DFT results

crystal	space group	functional	modulus of rigidity (G) [GPa]	modulus of elasticity [GPa]
cubic GaAuMg2	Fm-3m	r2SCAN	19	52
orthorhombic CuBaAs2	Cmcm	r²SCAN+rVV10	32	83
orthorhombic CuTi3N	Cmcm	r2SCAN	95	241
monoclinic SnCuNd2O6	P2_1/m	r2SCAN	65	171
cubic MgBa3O	Pm-3m	r2SCAN	14	35
orthorhombic Ag3Pd4	Immm	r2SCAN	48	129
K2MgZnF6	P4/mmm	r2SCAN	45	114
cubic Ag32IrSc31	Im-3m	r2SCAN	28	77
orthorhombic Al5Co2Th	Immm	r2SCAN	64	162
orthorhombic Li2NaBO3	Pmmn	r2SCAN	28	71
La2InTe	R-3m	r²SCAN+rVV10	22	58
orthorhombic CoMn5	Cmmm	r2SCAN	62	153
Hg2Sb2O7 pyrochlore	-	PBEsol	73	190
tetragonal Ag2Mg9Sr	I4_1/amd	r2SCAN	23	58
orthorhombic KGeON	Pca2_1	r²SCAN+rVV10	38	99
monoclinic Ga3Pt8La3	C2/m	r2SCAN	36	99
monoclinic Sc4YLa3O12	Pm	r2SCAN	86	220
ThCr2Si2-type Co2LaP2	I4/mmm	r2SCAN	63	162
ZrPdSi	Pnma	r2SCAN	98	247
triclinic TaTi4Ca4NaSi5O25	P1	r²SCAN+U	73	184
Tm2GaGe	P21/m	r2SCAN	62	151
monoclinic WSn3O6	C2/c	r²SCAN+U	17	43
ThFeAl4	Pmma	r2SCAN	74	177
tetragonal Pt9Mn2Ta	P4/mmm	r2SCAN	97	257